{"formula": "tetragonal Cu1 Ga1 La1 Ni1 Sn1", "sg": "P4/nmm", "xc": "r²SCAN", "formation energy [eV per atom]": -0.6}
{"formula": "orthorhombic In4 La1 Pt1", "sg": "Cmcm", "xc": "r²SCAN", "formation energy [eV per atom]": -0.7}